{"compound": "lithium manganese titanium selenide Li₂Mn₂TiSe₆", "space_group": "P3̄1m, No. 162", "method": "WC", "net magnetic moment μ [μB per atom]": 0.7}
{"compound": "CuTi4InSe8", "space_group": "I-4m2", "system": "neutral Se vacancy (next to 1 In and 3 Ti), 28-atom cell", "method": "BLYP", "DOS near EF (about ±0.4 eV) [states/eV per atom]": 0.557, "spin polarization near the Fermi level [%]": 54.46, "total magnetic moment per cell [Bohr magnetons]": 7.194, "maximum site-projected spin moment [Bohr magnetons]": 0.887}
{"compound": "NaO", "space_group": "P63/mmc", "system": "(11-20) surface, 3.7 Å film", "method": "HISS", "conduction band minimum below the vacuum level [eV]": 0.8}
{"compound": "zirconium tungsten silicide ZrWSi", "system": "thin (001)-oriented layer, thickness: approx. 8 Å, indexing: ordered cell, substitution: Ti for outermost Zr", "method": "vdW-DF-cx", "work function φ [eV]": 4.3}